crystal & space group & theory & remark & computed least direct gap [eV] \\
\hline
Tl3Ce2PrS6 & C2/m & HSE & 4f levels left out & 2.74 \\